O adatom on clean Ir(111), adsorbate surface density 0.98 × 10¹⁸ m⁻²
functional: rev-vdW-DF2
shortest bond from adsorbate O to surface Ir: 2.05 Å